Simulation summary

With HSE06 + transition-state theory with r²SCAN prefactors, we obtain for O-site vacancy in amorphous quaternary In–Ga–Zn–O, In:Ga:Zn = 3:2:1 (remark: a learned potential made the glass; not checked against measurements) a standard deviation over samples of the activation energy of the defect's diffusivity (charge +2, 100 to 400 °C) of 0.23 eV.